Calculated properties

interstitial O2 molecule in InGaZnO4 (amorphous, low density, 4.75 g/cm³), cavity-adjacent position occupied in the 0 charge state by spin-triplet O2, both O atoms uncoordinated by metal by DD-PBE0 (remark: a learned potential made the glass; not checked against measurements, and a related check on crystals missed; one site in one model) => (−2/0) level's depth below the conduction band minimum 0.52 eV, (−1/0) level's depth below the conduction band minimum 0.63 eV, (−2/−1) level's depth below the conduction band minimum 0.41 eV
fully OH-covered Si-face 4H-SiC(0001) surface (one OH on each surface Si), band of the O-H stretch of weakly hydrogen-bonded OH bonded to Si (one mode per cell) at the reacting site after the step O-H* + SiMe3(NMe2) → O-SiMe3* + HNMe2, cell covering 1.0 square nanometres by rev-vdW-DF2 (remark: an idealized termination; the product may have lower forms) => mean length of the bonds involved in the stretch 0.980 angstrom
the gas-phase ion-pair formation e⁻ + GaCl2(OSiMe3) → GaCl(OSiMe3)⁺ (rearranged) + Cl⁻ + e⁻ by PBE0-D3(BJ)//ωB97X-D3(BJ) (remark: not checked against measurements) => thermodynamic energy threshold E_thr at 0 K 6.66 eV
cubic platinum dialuminide (PtAl2) (Fm-3m), (111) facet, outer planes as cut: Pt/Al/Al/Pt at depths of 0.0/0.9/2.6/3.4 Å by r2SCAN+rVV10//rev-vdW-DF2 (remark: not checked against measurements) => vacuum work function 4.56 eV
otherwise bare Si(001)-2×1 surface with rebonded SB-type steps, reaction Br* + H* → HBr(g) (recombinative desorption) at two neighbouring rebonded atoms at a step's foot (Ge-Br and Ge-H), cell cross-section 4.73 nm² parallel to the surface by rev-vdW-DF2//r2SCAN+rVV10 (remark: r2SCAN+rVV10 missed its lab check on barriers; a structure isn't fully relaxed; no saddle was found; the steps were kept buckled, though a level form with spins is lower in some methods) => activation energy barrier (Ea) 1.97 eV
clean Si(100)-p(2×2) with buckled dimers, surface Si atom (bonded to 3 Si, and to Br of the adsorbate; 0.3 Å below the adsorbate-free surface's top heavy atom) beside reacted HBr (split into Br (on Si) and H (on Si)), θ = 0.85 nm⁻² by r2SCAN ΔSCF on r2SCAN+rVV10 geometries (remark: its lab check passed, but had no case like this; other products may be lower) => Si 2p3/2 BE (vs. E_vac of the adsorbate-free surface, one-point calibration to experiment) 104.97 eV, silicon 2p3/2 core-electron binding energy shift (ΔCEBE) from the same level in the substrate 0.72 eV, initial-state part of BE(Si 2p3/2) − BE(substrate Si 2p3/2) 0.54 eV, Si 2p3/2 final-state shift vs. the substrate line 0.18 eV
α-cristobalite SiO2(101) surface with 4.9 single silanol groups per nm², C atom (in a molecule with no bond to the surface; bonded to 3 H and C; one of 2 alike) of intact adsorbed SiMe3(NEt2), θ = 0.61 nm⁻² by r2SCAN ΔSCF on r2SCAN+rVV10 geometries (remark: not checked against measurements) => core-level C 1s binding-energy shift (relative to C bonded to 3 H and C in gaseous SiMe3(NEt2)) 0.00 eV, initial-state part of the C 1s shift (relative to C bonded to 3 H and C in gaseous SiMe3(NEt2)) 0.55 eV, final-state (screening) part of the C 1s shift (relative to C bonded to 3 H and C in gaseous SiMe3(NEt2)) -0.55 eV
Co(0001) (clean surface), ordered monolayer of the alcohol C8H18O (R-OH → RO* + ½ H2, R = octyl) by optB88-vdW on rev-vdW-DF2 geometries (remark: not checked against measurements; a small difference, which magnifies errors) => ΔE per added molecule (3.81 → 4.76 molecules/nm², ΔE < 0 favorable) -1.4 eV, ΔE per added molecule (4.76 → 5.44 molecules/nm², ΔE < 0 favorable) -0.7 eV
a free-standing (101) film of 5 cation layers cut from tetragonal (P42/nmc) HfO2, indexed on a 3.6 × 3.6 × 5.2 Å cell, with 4 × (O replaced by 2 F) on each face per 45 Å² cell by r2SCAN+rVV10 (remark: not checked against measurements; it may have no barrier to the lower form; only metastable) => mean F–cation distance for F atoms bonded to 1 cation at the surface 1.88 angstrom, avg. Bader charge of surface F (1-fold cation-coordinated) -0.65 e, ⟨dM–F⟩ for surface μ_2-F 2.12 angstrom, avg. Bader charge of surface F (CN = 2) -0.73 e, ⟨dM–F⟩ for surface μ_3-F 2.24 angstrom, avg. Bader charge of surface F (CN = 3) -0.78 e
Gd-doped tetragonal (P42/nmc) ZrO2 with Gd on 12.5% of cation sites and compensating vacancies on 3.12% of O sites, -2% biaxial strain relative to the polar phase's (111) plane, lowest-energy orientation for this phase, one Zr28Gd4O62 SQS cell by r2SCAN+rVV10 (remark: the tetragonal cell is distorted, and is tetragonal only on average) => density (ρ) 6.399 g/cm³, effective frequency of the polar phonons 243 cm^-1
the gas-phase dissociative electron attachment e⁻ + InMeEt → InMe⁻ + C2H5 by B2GP-PLYP-D3(BJ)//ωB97X-D3(BJ) (remark: not checked against measurements) => thermodynamic energy threshold E_thr at 0 K 0.71 eV
amorphous In-Ga-O with In:Ga = 1:2, Ga atom (bonded to 5 O; 3.84 Å from the defect) at interstitial H (charge -1; as H on metal; nearest metals In at 1.9 Å, In at 1.9 Å, Ga at 2.7 Å, Ga at 2.8 Å and Ga at 3.3 Å) by r2SCAN (remark: such values missed their lab check; a learned potential made the glass; usually not the lowest form at this charge) => ⁷¹Ga NMR quadrupolar coupling parameter C_Q -12.0 MHz, quadrupole asymmetry parameter η 0.73
N_O in amorphous Ga-Zn oxide (Ga:Zn = 5:1), at the position of a host O atom formerly bound to Ga (1.82 Å), Ga (1.84 Å) and Ga (1.95 Å) by HSE06 (remark: a learned potential made the glass; not checked against measurements, and a related check on crystals missed; a single hole may be bound too weakly; one site in one model; may include the glass's own relaxation) => (−1/0) level's depth below the conduction band minimum 1.20 eV, (−1/0) level relative to the valence band maximum 2.15 eV
adsorbate-free W (110) facet, N atom (in C8H24N4Ta; bonded to 2 C and Ta, and to W of the surface; one of 3 alike) of reacted Ta(NMe2)5 (split into C8H24N4Ta (on W) and C2H6N (on W)), θ = 0.88 nm⁻² by r2SCAN ΔSCF on r2SCAN+rVV10 geometries (remark: not checked against measurements; other products may be lower) => ΔBE(N 1s) vs. the mean BE of inequivalent N atoms bonded to 2 C and Ta in Ta(NMe2)5(g), after adding the work function Φ of the adsorbate-free surface 0.65 eV, initial-state part of the N 1s shift (relative to N bonded to 2 C and Ta in gaseous Ta(NMe2)5, the mean over its unlike such atoms, after adding the adsorbate-free surface's work function) 2.70 eV, final-state (screening) part of the N 1s shift (relative to N bonded to 2 C and Ta in gaseous Ta(NMe2)5, the mean over its unlike such atoms, after adding the adsorbate-free surface's work function) -2.05 eV
bare (0001) face of ruthenium, reaction HfCl4 → HfCl3* + Cl* at a full inhibitor layer of butylphosphonic acid (bound by BuPO3H2 → PC4H10O3* + ½ H2; 5.7 per nm²), less one molecule per cell,, cell footprint 1.57 nm² by optB88-vdW//r2SCAN+rVV10 (remark: not checked against measurements; the inhibitors move aside, over an unknown barrier; the reference layer relaxed to a lower form; the top may be a constrained point on the way into the layer) => TS energy relative to separated reactants 1.59 eV, TS energy on the inhibited surface relative to that on the uninhibited surface, each at its best site 3.84 eV
NH2NH adsorbate on molybdenum (110) with ethylbenzene preadsorbed at an areal density of 1.1 nm⁻², 1.75 nm² cell, PhEt: ethylbenzene by optB88-vdW//rev-vdW-DF2 (remark: the same calculation in rev-vdW-DF2 missed its lab check on clean surfaces) => energy of formation from NH3(g) and H2(g) -0.26 eV
vitreous In2O3, reaction In-O + H2O → In-OH + H-O of one molecule with one In-O bond, attack at the In of one InO6 unit, on a typical 2.23 Å bond whose leaving O is shared by 4 In at 101°, 103° and 114° to it by r2SCAN+rVV10 (remark: barely checked against measurements; a learned potential made the glass; other bonds change too; probably about 0.2 eV too low, to judge by coupled cluster on molecules; the search is unsure in glasses with a metal; includes the molecule's move from another atom, where it may react more easily) => activation barrier ΔE‡ referenced to the molecule's most stable precursor state at the bond 1.33 eV
monoclinic ZrO2 (P21/c), Cl on O's site next to interstitial H, charge 0, at a 3-fold site of O, C1 symmetry by PBEsol at r2SCAN's lattice => smallest bond length r(H–Zr) at the defect centre (72-site cell, one-point Brillouin-zone sampling) 1.967 angstrom
La-doped tetragonal (P42/nmc) ZrO2 with La on 6.25% of cation sites and compensating vacancies on 1.56% of O sites, +2% biaxial strain relative to the polar phase's (111) plane, lowest-energy orientation for this phase, one Zr30La2O63 SQS cell by HSE06 on r2SCAN+rVV10 geometries (remark: not checked against measurements; the tetragonal cell is distorted, and is tetragonal only on average) => calculated VBM–CBM gap (counting any defect levels) 5.47 eV
wurtzite GaN with Er on 25% of the cation sites, stress-free, one quasi-random Ga36Er12N48 cell by HSE06 (remark: not checked against measurements) => √(C33^D/ρ) 6.24 km/s
ion-pair production in the gas phase (e + AlOCl → AlCl⁺ + O⁻ + e) by B2GP-PLYP-D3(BJ)//ωB97X-D3(BJ) (remark: not checked against measurements) => thermodynamic energy threshold E_thr at 0 K 12.13 eV
gas-phase reaction C6H5NH2 + cyclo[OSiH2OSiH2] → C6H5NHSiH2OSiH2OH, second reactant: a molecular model of a siloxane ring of two Si; surface modeled: silica by ωB97X-D3(BJ) => length of the first reactant's hydrogen–nitrogen bond undergoing reaction 1.01 angstrom, Mayer bond order of the reacting H-N bond in the first reactant 0.98, second reactant's reacting Si–O bond length 1.68 angstrom, Mayer bond order of the reacting Si-O bond in the second reactant 1.06, Hirshfeld charge of the reacting Si atom in the second reactant 0.5 e
perovskite BaTiO3 with 6 Ti replaced by Zr in a supercell of 8 formula units, single SQS, zero stress, space group P4mm, pseudocubic axes a ≤ b ≤ c by r2SCAN+rVV10 (remark: not checked against measurements; its symmetry isn't settled; includes local shifts around the defects) => avg. Ti polar shift ∥ a 0.000 angstrom, average polar shift of Ti in the b direction 0.000 angstrom, average c-axis polar displacement of titanium atoms 0.174 angstrom
α-niobium(IV) oxide (I41/a), Br_{O} center, 16f Wyckoff site, 3 Nb neighbours at a mean 2.04 Å, elemental reservoirs by r2SCAN with HSE06 band edges (remark: a lower state may be missing; not converged with the cell's size; not checked against measurements) => energy of defect formation with the Fermi level at the gap centre 5.36 eV, ground-state defect charge for EF − EV = Eg/2 1 e